{"formula": "Ge2Si", "sg": "C2/m", "xc": "HSE06@PBE", "theoretical smallest direct gap [eV]": 0.885}
{"formula": "Mg4NSbCl2", "sg": "I-4m2", "xc": "AM05", "volume [Å³/atom]": 19.9}
{"formula": "bismuth cobaltate", "sg": "P4mm", "case": "at 5 GPa", "xc": "PBE+rVV10L+U", "volume [Å³/atom]": 10.9}
{"formula": "InGaAlP3", "sg": "P3m1", "case": "+2% biaxial strain in the (0001) plane", "xc": "GW (G0W0@LDA)", "theoretical band gap [eV]": 1.66}